Simulation summary

compound; space group; theory; remark; result; experiment
Sn3Cd3La2O12; P1; r2SCAN; -; "electron density-of-states effective mass 0.30 m0; minimum directional electron effective mass 0.30 m0; maximum directional electron effective mass 0.32 m0; vertical energy gap from the conduction band edge to the next band up 2.95 eV; m*_DOS,h 3.02 m0; hole effective mass in the lightest direction 1.02 m0"; -
Si2N3H (silicon nitride imide); Cmc2_1; r²SCAN, static, by perturbation theory; -; "powder-averaged static SHG coefficient 1.25 pm/V; maximum static SHG coefficient for parallel polarizations 2.02 pm/V"; -
Co2TcO6; P-31m; r2SCAN; the magnetic order is undecided; net magnetic moment μ 0.11 μB per atom; -
PtP2 (platinum diphosphide); C2/c; r2SCAN; -; "calculated density 8.40 g/cm³; cohesive energy of the solid 4.83 eV per atom"; PtP2 (Pa-3): density 9.01 g/cm³ (298 K)
2H-CdI2; P-3m1; r²SCAN+rVV10; -; "dimensionless Fröhlich parameter α (electrons) 2.11; electron Fröhlich polaron binding energy E_pol 34.2 meV; dimensionless Fröhlich parameter α (holes) 2.81; large-polaron binding energy Ep (holes) 46.1 meV; mean longitudinal optical phonon energy ħω_LO 16 meV; static dielectric constant ε0 in the Fröhlich polaron model 9.8"; -
SrSn3Sb4; Pm-3m; PBE; -; mean atomic volume 31.9 Å^3/atom; -
NbP4; C2/c; PBEsol, Reuss's bound at 300 K; -; Reuss-averaged bulk modulus at 300 K (PBEsol) 123 GPa; -
RbInSe2O6; P-3m1; HSE06; -; "calculated Eg^dir 4.96 eV; calculated density 3.70 g/cm³; formation energy with respect to competing phases 134 meV/atom"; -
rhombohedral lanthanum gallate; R-3c; r2SCAN; -; "high-frequency dielectric constant 4.65; lowest optical phonon frequency ω_opt(Γ) 37 cm^-1; highest Γ-point phonon frequency including LO–TO splitting 719 cm^-1; average polar-mode frequency ⟨ω⟩ 160 cm^-1"; -
NaBCl4; I-4; r2SCAN; -; net magnetic moment μ 0.00 μB per atom; -
chalcopyrite lithium indium telluride; I-42d; PBEsol, harmonic; -; "minimum PBEsol ω_opt at Γ (< 0 if imaginary) 39 cm^-1; highest Γ-point phonon frequency without LO-TO splitting (PBEsol) 327 cm^-1; min ωph(q) over cell-doubling q (PBEsol, < 0 if imaginary) 26 cm^-1; most negative phonon frequency (PBEsol, 0 if no imaginary modes) 0 cm^-1; highest PBEsol phonon frequency 328 cm^-1; average phonon frequency (PBEsol) 151 cm^-1"; -
Hg2Hf3B4; P-3m1; LDA; -; mean atomic volume 13.0 Å^3/atom; -
MgAgAs-type PbAuY; -; r2SCAN; -; formation energy -0.82 eV per atom; -
CsTl7Te4O12; P1; r²SCAN+rVV10; -; net magnetic moment μ 0.00 μB per atom; -
NaZr2N3; C2/m; PBEsol; -; net magnetic moment μ 0.00 μB per atom; -
NbOClF; C2; r²SCAN+rVV10; -; calculated Kane energy parameter of the lowest vertical band-to-band transition 0.01 eV; -
RbGeCl3 (rubidium germanium chloride); Pna2_1; r2SCAN; -; "calculated density 2.77 g/cm³; formation energy with respect to competing phases 18 meV/atom; cohesive energy of the solid 3.20 eV per atom"; -
LaSrBr5; P6_3/m; Boltzmann equation in r²SCAN; -; "wave-like tunneling fraction of the lattice thermal conductivity at 300 K from the Boltzmann transport equation with r2SCAN 43 %; κl,avg at T = 300 K (r²SCAN) 0.72 W/m-K; anisotropy factor κ_lat(max)/κ_lat(min) at T = 300 K from the BTE with the r2SCAN meta-GGA 1.18; lattice contribution to the thermal conductivity along the least conducting axis at 300 K, calculated by solving the BTE with the r²SCAN functional 0.68 W/m-K; average phonon broadening relative to mode frequency at 300 K from the BTE with the r2SCAN functional 4.5 %"; -
Pd2KTe3; R-3m; r²SCAN+rVV10; -; "calculated density 6.02 g/cm³; formation energy with respect to competing phases 6 meV/atom; cohesive energy of the solid 3.48 eV per atom"; -
MgPd2Si; Fm-3m; r2SCAN; -; "calculated density 7.67 g/cm³; formation energy with respect to competing phases 85 meV/atom; cohesive energy of the solid 4.25 eV per atom; density of states at the Fermi level 0.35 per eV per atom"; -
Na4Al3Si3O12Cl; P63; r2SCAN; -; "lowest eigenvalue of the piezoelectric strain tensor d_3jk (field along polar axis 3) -1.8 pC/N; max. thickness-shear k² 2.1 %; highest e31,f of a substrate-clamped film 0.26 C/m²; (e31,f²/ε)_max 1.8 GPa"; -
perovskite CoMgH3; -; r2SCAN; -; "maximum zone-center phonon frequency without the nonanalytic correction 1709 cm^-1; lowest optical phonon frequency 171 cm^-1; ν(H) for oscillation in unison with its own images 1113 cm^-1"; -
K2NbO4H; Pc; HSE06; -; calculated band-gap energy 3.34 eV; -
Hg2WO4 (mercurous tungstate); C2/c; r²SCAN+rVV10; -; "mh* along the heaviest direction 3.59 m0; splitting between the top two valence bands at the VBM 0.64 eV; smallest vertical gap to the next band up among states near the conduction band edge 0.12 eV; minimum energy spacing between the highest and second-highest valence bands near the band edge 0.37 eV; energy separation between the CBM and the opposite-spin conduction band edge 0.00 eV; magnitude of the exchange splitting of the valence band edge 0.00 eV"; -